{"compound": "C10F4N4S4", "space_group": "P21/c", "method": "PET-MAD-S 1.6+D3(BJ) (machine-learned potential)", "remark": "without LO-TO splitting", "highest phonon wavenumber at q = 0 (without LO–TO splitting) [cm^-1]": 1582}
{"compound": "V3PtN", "space_group": "Pm-3m", "method": "HSE06 hybrid DFT", "remark": "without LO-TO splitting", "highest phonon wavenumber at q = 0 (without LO–TO splitting) [cm^-1]": 740}
{"compound": "In6O", "space_group": "R-3m", "method": "DFT (PBEsol)", "remark": "without LO-TO splitting", "highest phonon wavenumber at q = 0 (without LO–TO splitting) [cm^-1]": 491}
{"compound": "Mn6CN2", "space_group": "P-31m", "method": "DFT (PBEsol)", "remark": "without LO-TO splitting", "highest phonon wavenumber at q = 0 (without LO–TO splitting) [cm^-1]": 664}
{"compound": "BaCaAg4Ge2S8", "space_group": "P222", "method": "PET-OMAD-S (machine-learned potential)", "remark": "without LO-TO splitting", "highest phonon wavenumber at q = 0 (without LO–TO splitting) [cm^-1]": 385}
{"compound": "Pb2AgCuS2F2", "space_group": "P-4m2", "method": "PET-MAD-S 1.6 (machine-learned potential)", "remark": "without LO-TO splitting", "highest phonon wavenumber at q = 0 (without LO–TO splitting) [cm^-1]": 287}
{"compound": "CdV2O6", "space_group": "Amm2", "method": "MACE-MPA-0+D3(BJ) (machine-learned potential)", "remark": "without LO-TO splitting", "highest phonon wavenumber at q = 0 (without LO–TO splitting) [cm^-1]": 1011}
{"compound": "Fe3SnSe2", "space_group": "P63/mmc", "method": "rVV10", "remark": "without LO-TO splitting", "highest phonon wavenumber at q = 0 (without LO–TO splitting) [cm^-1]": 297}
{"compound": "Y2ZnIn", "space_group": "Imm2", "method": "PET-MAD-S 1.6 (machine-learned potential)", "remark": "without LO-TO splitting", "highest phonon wavenumber at q = 0 (without LO–TO splitting) [cm^-1]": 183}
{"compound": "hcp Cu", "method": "ADP (force field)", "remark": "without LO-TO splitting", "highest phonon wavenumber at q = 0 (without LO–TO splitting) [cm^-1]": 263}
{"compound": "Pd2Au2Al", "space_group": "I4/mmm", "method": "PET-OMat-S (machine-learned potential)", "remark": "without LO-TO splitting", "highest phonon wavenumber at q = 0 (without LO–TO splitting) [cm^-1]": 298}
{"compound": "AlGa4PAs4", "space_group": "R3m", "method": "PET-MAD-S 1.6 (machine-learned potential)", "remark": "without LO-TO splitting", "highest phonon wavenumber at q = 0 (without LO–TO splitting) [cm^-1]": 380}
{"compound": "Ti3PtB4", "space_group": "Pmmm", "method": "PET-OMat-S (machine-learned potential)", "remark": "without LO-TO splitting", "highest phonon wavenumber at q = 0 (without LO–TO splitting) [cm^-1]": 843}
{"compound": "PbZnSSe", "space_group": "P63mc", "method": "MACE-MPA-0 (machine-learned potential)", "remark": "without LO-TO splitting", "highest phonon wavenumber at q = 0 (without LO–TO splitting) [cm^-1]": 275}
{"compound": "UFe2P2", "space_group": "P4/nmm", "system": "(001) plane strained biaxially by +1%", "method": "DFT (PBEsol)", "remark": "without LO-TO splitting", "highest phonon wavenumber at q = 0 (without LO–TO splitting) [cm^-1]": 464}
{"compound": "IrTeBr", "space_group": "P3m1", "method": "rev-vdW-DF2", "remark": "without LO-TO splitting", "highest phonon wavenumber at q = 0 (without LO–TO splitting) [cm^-1]": 219}
{"compound": "AlSc4N5", "space_group": "I4/m", "method": "DFT (PBEsol)", "remark": "without LO-TO splitting", "highest phonon wavenumber at q = 0 (without LO–TO splitting) [cm^-1]": 593}
{"compound": "HfWMn4", "space_group": "P-3m1", "method": "MACE-MPA-0 (machine-learned potential)", "remark": "without LO-TO splitting", "highest phonon wavenumber at q = 0 (without LO–TO splitting) [cm^-1]": 271}
{"compound": "ScAgSi2", "space_group": "P4/nmm", "method": "HSE06 hybrid DFT", "remark": "without LO-TO splitting", "highest phonon wavenumber at q = 0 (without LO–TO splitting) [cm^-1]": 321}
{"compound": "In3BN2As2", "space_group": "Pmm2", "method": "PET-MAD-S 1.6 (machine-learned potential)", "remark": "without LO-TO splitting", "highest phonon wavenumber at q = 0 (without LO–TO splitting) [cm^-1]": 662}
{"compound": "Na3Nb2S11", "space_group": "C2/c", "method": "DFT (PBEsol)", "remark": "without LO-TO splitting", "highest phonon wavenumber at q = 0 (without LO–TO splitting) [cm^-1]": 516}
{"compound": "Be2CdHgSe4", "space_group": "I-42m", "method": "PET-OMAD-S (machine-learned potential)", "remark": "without LO-TO splitting", "highest phonon wavenumber at q = 0 (without LO–TO splitting) [cm^-1]": 486}
{"compound": "Cu3Pb", "space_group": "R-3m", "method": "EAM (force field)", "remark": "without LO-TO splitting", "highest phonon wavenumber at q = 0 (without LO–TO splitting) [cm^-1]": 283}
{"compound": "Sc2PdCu2", "space_group": "I4/mmm", "method": "PET-MAD-S 1.6 (machine-learned potential)", "remark": "without LO-TO splitting", "highest phonon wavenumber at q = 0 (without LO–TO splitting) [cm^-1]": 251}